Computed values

Crystal, Symmetry, Case, Method, Remark, DOS near E_F (about ±0.2 eV) [states/eV per atom]
Fe2IrNi5 intermetallic, No. 139, under 16 GPa pressure, DFT (PBE), doubtful, 0.839